Simulation summary

1. pristine W(110), intact adsorbed N2H4, adsorbed at a surface density of 0.88 × 10¹⁴ per cm²: r²SCAN on r²SCAN+rVV10 geometries Φ_(surface+adsorbate) 3.67 eV
2. p(2×1)-O/Mo(110) (0.5 ML, threefold hollow), reacted HBr (split into Br (on Mo) and H (on Mo)), adsorbed at a surface density of 0.89 × 10¹⁴ per cm²: r²SCAN on r²SCAN+rVV10 geometries (remark: other products may be lower) Φ_(surface+adsorbate) 5.14 eV
3. RuAl(110) (clean surface), reacted SiH2Cl2 (split into ClSi (on Ru), 2 × H (on Ru) and Cl (on Al and Ru)), adsorbed at a surface density of 1.00 × 10¹⁴ per cm²: r²SCAN on r²SCAN+rVV10 geometries (remark: other products may be lower) Φ_(surface+adsorbate) 4.95 eV
4. clean Si-Co-Si trilayer-terminated CoSi$_2$(111), reacted AlMe2(OiPr) (split into C4H10AlO (on Co and Si) and CH3 (on Si)), adsorbed at a surface density of 0.91 × 10¹⁴ per cm²: r²SCAN on r²SCAN+rVV10 geometries (remark: other products may be lower) Φ_(surface+adsorbate) 4.10 eV